{"compound": "Li₄TiSnN₄", "space_group": "No. 12", "method": "r2SCAN", "cell volume per atom [Å3/atom]": 9.4}
{"compound": "Ti₃C₂N", "space_group": "No. 164", "method": "PBEsol", "ρ_0λ within the basal plane [10⁻¹⁶ Ω m²]": 10.93, "ρ_0λ along c [10⁻¹⁶ Ω m²]": 16.80, "Voigt-Reuss-Hill Poisson ratio ν_VRH": 0.199, "aggregate compressional wave velocity V_P [km s⁻¹]": 10.37, "polycrystalline shear wave velocity [km s⁻¹]": 6.357, "Debye temperature from elastic constants [K]": 979.8}
{"compound": "ordered ZnGa₀.₅Al₁.₅O₄", "space_group": "No. 166", "system": "biaxially strained by +2.4% in the (0001) plane, cell otherwise fixed", "method": "PBEsol", "E(ε) − E(0) [meV per atom]": 15.61, "mean biaxial stress (tension positive) [GPa]": 10.23}
{"compound": "PdAuNiSn2", "space_group": "P3m1", "method": "PET-OMat-S (machine-learned potential)", "cell volume per atom [Å3/atom]": 18.9}
{"compound": "Zr₂CrN", "space_group": "No. 164", "method": "r2SCAN", "cell volume per atom [Å3/atom]": 16.2}
{"compound": "K2ThCu2S4", "space_group": "C2/m", "system": "at 3 GPa", "method": "HISS", "cell volume per atom [Å3/atom]": 21.9}
{"compound": "CdAlBiS", "space_group": "R3m", "system": "on the lattice of CdAlSbS", "method": "r2SCAN", "average nearest-neighbor distance ⟨d_NN⟩ [Å]": 2.452, "⟨d_NN⟩ (Bi site, 4-fold coordination) [Å]": 2.694}
{"compound": "AuAsO₂", "space_group": "No. 11", "system": "biaxially strained by +1.6% in the (001) plane, cell otherwise fixed", "method": "r2SCAN", "remark": "doubtful: this method may have relaxed the cell to another structure than the given one", "lowest zone-center optical phonon frequency (negative if imaginary) [cm^-1]": 65.29, "⟨ε_∞⟩": 5.936}
{"compound": "TiIrZnCu", "space_group": "No. 216", "method": "PBEsol", "cell volume per atom [Å3/atom]": 13.7}
{"compound": "ordered Hg₀.₇₅Zn₀.₂₅Se₀.₅S₀.₂₅Te₀.₂₅", "space_group": "No. 8", "method": "PBEsol", "polycrystalline shear wave velocity [km s⁻¹]": 1.466, "Debye temperature from elastic constants [K]": 162.8}
{"compound": "Rh₃Ni", "space_group": "No. 187", "method": "PBEsol", "remark": "not the ground state; doubtful", "Debye temperature from elastic constants [K]": 425.5}
{"compound": "ordered In₀.₂₅Ga₀.₇₅P₀.₂₅As₀.₇₅", "space_group": "No. 25", "method": "HSE06", "lowest zone-center optical phonon frequency (negative if imaginary) [cm^-1]": 57.35}
{"compound": "La₂Au", "space_group": "No. 166", "system": "keeping the La₂Rh lattice", "method": "r2SCAN", "ρ_0λ within the basal plane [10⁻¹⁶ Ω m²]": 16.38, "ρ_0λ along c [10⁻¹⁶ Ω m²]": 15.53}
{"compound": "Ta₂Pb", "space_group": "No. 139", "system": "biaxially strained by -3.6% in the (110) plane, cell otherwise fixed", "method": "HSE06", "lowest zone-center optical phonon frequency (negative if imaginary) [cm^-1]": 131.4}
{"compound": "Co₂CuAl₃", "space_group": "No. 12", "method": "PBEsol", "cell volume per atom [Å3/atom]": 11.8}
{"compound": "FrRbAg₂Te₂", "space_group": "No. 164", "system": "applied [112̄0]–[11̄00] shear of +1.12%", "method": "r2SCAN+SOC", "E(ε) − E(0) [meV per atom]": 0.247, "σ_shear [GPa]": 0.191}
{"compound": "AuSnSb", "space_group": "No. 156", "method": "WC", "near-Fermi-level density of states (DOS, window half-width ≈ 0.2 eV) [states/eV per atom]": 0.443, "mean Fermi speed [10⁵ m/s]": 11.10}
{"compound": "RbNa₂AgO₂", "space_group": "No. 58", "method": "LDA+U", "remark": "doubtful", "harmonic average of the effective mass of holes over crystal directions [m_e]": 2.838}
{"compound": "Sr₂Cr₃As₂O₂", "space_group": "No. 119", "system": "-3% (001) biaxial strain", "method": "r2SCAN", "perpendicular strain ε_⊥ along the (001) normal [%]": 4.008}
{"compound": "BaCuZnGa2", "space_group": "I-4m2", "system": "on the lattice of BaAuZnGa2", "method": "HSE06", "theoretical energy gap [eV]": 0.00}
{"compound": "Cs₂SCl₄IBr", "space_group": "No. 107", "method": "PBEsol", "lowest zone-center optical phonon frequency (negative if imaginary) [cm^-1]": 37.86, "⟨ε_∞⟩": 4.591, "direction-averaged n(0)": 2.143}
{"compound": "ZnCd2HgS3Se", "space_group": "Pm", "method": "SevenNet-l3i5 (machine-learned potential)", "E_f [eV per atom]": -0.53}
{"compound": "In2Ga2AlN5", "space_group": "Imm2", "method": "LDA", "theoretical energy gap [eV]": 0.66}
{"compound": "PbCdSn2S4", "space_group": "P2/m", "method": "PBEsol", "E_f [eV per atom]": -0.49}
{"compound": "PbGe₅Si₂", "space_group": "No. 25", "method": "GFN1-xTB (tight binding)", "theoretical energy gap [eV]": 0.00}
{"compound": "Gd₂Rh₆BC", "space_group": "No. 225", "method": "MS1", "cell volume per atom [Å3/atom]": 14.5}
{"compound": "Co4AlSi3", "space_group": "Im-3m", "method": "PBEsol", "net magnetic moment μ [μB per atom]": 0.32}
{"compound": "Zr₂VTiSi₄", "space_group": "No. 6", "method": "MACE-MPA-0 (machine-learned potential)", "cell volume per atom [Å3/atom]": 15.9}
{"compound": "NaCdIrH6", "space_group": "F-43m", "system": "at 7.5 GPa", "method": "PET-OMat-S (machine-learned potential)", "lowest zone-center optical phonon frequency (negative if imaginary) [cm^-1]": 89.04}
{"compound": "TiWSSe₃", "space_group": "No. 156", "method": "rev-vdW-DF2", "E_f [eV per atom]": -0.85}
{"compound": "NaLiSeO₄", "space_group": "No. 82", "method": "SevenNet-0 (machine-learned potential)", "remark": "without LO-TO splitting", "highest phonon wavenumber at q = 0 (without LO–TO splitting) [cm^-1]": 812}
{"compound": "In₂BiSbSe₄Te₂", "space_group": "No. 8", "method": "r2SCAN+D3(BJ)", "lowest zone-center optical phonon frequency (negative if imaginary) [cm^-1]": 37.91}